Q: What does r2SCAN+SOC give for As substituting for Ge (As_Ge) in tetragonal TaNb2Ge2 [P4/mbm, no. 127] (on 1 of 12 sublattice sites) (remark: doubtful: it includes the strain energy of another functional's geometry)?
A: The energy of substitution is 0.20 eV.

Task: estimate the r²SCAN result for Zr substituting for Ti (Zr_Ti) (next to 4 Co, 4 Mo and 6 Ti) in tetragonal Ti4MoCo3 [P4/mmm, no. 123] (on 1 of 16 sublattice sites).
Answer: energy of substitution 0.62 eV

Task: estimate the BEEF-vdW result for Cd substituting for Al (Cd_Al) in tetragonal Pd2CuAl4 [P4/mmm, no. 123] (on 1 of 16 sublattice sites) (remark: doubtful: it includes the strain energy of another functional's geometry).
Answer: energy of substitution 0.94 eV

Q: What does SevenNet-0 (machine-learned potential) give for In substituting for Pd (In_Pd) (next to 3 Al and 8 Mg) in hexagonal Mg4Pd2GaAl [P-6m2, no. 187] (on 1 of 8 sublattice sites)?
A: The energy of substitution is 2.49 eV.

Task: estimate the PBEsol result for Li substituting for Cu (Li_Cu) in melilite-type Sr2CuSi2O7 (on 1 of 4 sublattice sites).
Answer: energy of substitution -2.38 eV

Task: estimate the PET-OMAD-S (machine-learned potential) result for Sn substituting for Zn (Sn_Zn) in tetragonal Ir2Zn2Ga [P4/mbm, no. 127] (on 1 of 12 sublattice sites).
Answer: energy of substitution 0.07 eV

Task: estimate the HSE06 result for vanadium substituting for Ti (site 2 of 3) in orthorhombic Ti5Pd [Cmmm, no. 65] (on 1 of 20 sublattice sites).
Answer: energy of substitution -0.11 eV

Task: estimate the HSE06 result for Ni substituting for Ta (Ni_Ta) (6-fold site) in tetragonal Ta3B2 [P4/mbm, no. 127] (on 1 of 18 sublattice sites).
Answer: energy of substitution 3.44 eV

Q: What does r2SCAN+D3(BJ) give for As substituting for Se (As_Se) (site 3 of 5) in monoclinic Mo3VSe7Te [Cm, no. 8] (on 1 of 28 sublattice sites)?
A: The energy of substitution is 1.40 eV.

Task: estimate the r²SCAN result for In substituting for Sn in Pd7Sn [Fm-3m] (1 in 4).
Answer: energy of substitution 0.13 eV

Q: What does OFR2 give for Ir substituting for Pd (Ir_Pd) in orthorhombic Mg2PdO4 [Cmmm, no. 65] (on 1 of 4 sublattice sites) (remark: doubtful: it includes the strain energy of another functional's geometry)?
A: The energy of substitution is 0.20 eV.

Task: estimate the HSE06 result for P substituting for As (P_As) (site 2 of 2) in triclinic La6GeAs3S2 [P-1, no. 2] (on 1 of 9 sublattice sites) (remark: doubtful: it includes the strain energy of another functional's geometry).
Answer: energy of substitution 0.00 eV

Q: What does SevenNet-0 (machine-learned potential) give for Sn substituting for Ga (Sn_Ga) in 2H delafossite CuGaO2 (on 1 of 8 sublattice sites)?
A: The energy of substitution is 1.54 eV.

Task: estimate the PBEsol result for a substitutional Nb impurity (Nb_Sn) in gray tin (Sn) (on 1 of 32 sublattice sites).
Answer: energy of substitution 3.42 eV

Task: estimate the r²SCAN result for Ag substituting for Cu in Cu2ZnSnS4 [I-42m] (1 in 10).
Answer: energy of substitution 0.47 eV

Task: estimate the N12 result for Mn substituting for Zn (Mn_Zn) in cubic Cu6ZnO8 [Fm-3m, no. 225] (on 1 of 4 sublattice sites) (remark: doubtful: it includes the strain energy of another functional's geometry).
Answer: energy of substitution -0.85 eV

Task: estimate the r²SCAN result for Cl substituting for N in V3Ga2N [P4132] (1 in 4) (remark: doubtful).
Answer: energy of substitution 3.24 eV

Task: estimate the r2SCAN+SOC result for Cl substituting for S in PtPS [P213] (1 in 16) (remark: doubtful: it includes the strain energy of another functional's geometry).
Answer: energy of substitution 0.99 eV

Q: What does TM give for Co substituting for Si in C40 CrSi2 [P6222] (1 in 18) (remark: doubtful: it includes the strain energy of another functional's geometry)?
A: The energy of substitution is 1.40 eV.

Task: estimate the PBEsol result for La substituting for Nb in ferroelectric LiNbO3 [R3c] (1 in 8).
Answer: energy of substitution 4.40 eV

Q: What does PBEsol give for Bi substituting for Sb (site 1 of 2) in Al5As3Sb2 [Cm] (1 in 6)?
A: The energy of substitution is 0.53 eV.

Task: estimate the SG4 result for P substituting for Si (P_Si) (site 4 of 9) in orthorhombic Sn2GeSi9 [Pmm2, no. 25] (on 1 of 36 sublattice sites) (remark: doubtful).
Answer: energy of substitution 0.03 eV

Task: estimate the r2SCAN+rVV10 result for Co substituting for Rh (Co_Rh) in hexagonal La7Rh3 [P6_3mc, no. 186] (on 1 of 12 sublattice sites) (remark: doubtful: it includes the strain energy of another functional's geometry).
Answer: energy of substitution 1.81 eV

Q: What does PBEsol give for I substituting for Cl in a sheet of SbSeCl (1 in 12)?
A: The energy of substitution is 0.44 eV.